Calculated properties

r2SCAN on r2SCAN+rVV10 geometries gives a surface Cu atom (bonded to 9 Cu, and to N of the adsorbate; 0.2 Å above the adsorbate-free surface's top heavy atom) beside intact adsorbed imidazole on pristine Cu(111) (at a coverage of 1.14/nm²) a ground-state Bader charge of Cu of 0.18 e and a q_Bader(Cu) with the core hole (hole charge included) of 0.68 e.
rev-vdW-DF2 gives the decomposition of chemisorbed or physisorbed HCN to surface-bound CN and H on Al/Co-terminated CoAl(110) a C-H bond length in the transition state (breaking bond) of 1.41 Å, a magnitude of the imaginary vibrational wavenumber at the saddle point, slab kept rigid of 549 cm-1, a Q_ads^TS (Bader, net) of -1.04 e and a ΔZPE‡ (forward) of -0.15 eV.
DFT-r2SCAN predicts that a Zn atom (bonded to 4 O; 2.95 Å from the defect) at interstitial H (charge -1; as H on metal; nearest metals In at 1.9 Å, In at 2.0 Å, In at 2.2 Å, Zn at 2.9 Å and Ga at 3.2 Å) in In-Ga-Zn oxide (amorphous, 2:2:1 metal atomic ratio) (remark: such values missed their lab check; a learned potential made the glass; usually not the lowest form at this charge) has a ⁶⁷Zn quadrupole coupling constant (C_Q) of -14.4 MHz and an EFG asymmetry parameter η of 0.55.
ωB97X-D3(BJ) gives SiH₂Cl₂ + (CH₃)₂NNH₂ → SiH₂ClNHN(CH₃)₂ + HCl (gas-phase protonolysis) a r(Si–Cl) of the reacting bond in the first reactant of 2.04 Å, a Mayer bond order (MBO) of the reactive Si–Cl bond in the first reactant of 1.18, a Hirshfeld partial charge on the Si atom of the first reactant of 0.35 e, a second reactant's reacting H–N bond length of 1.01 Å and a BO_Mayer(H–N) of the reacting bond in reactant 2 of 0.99.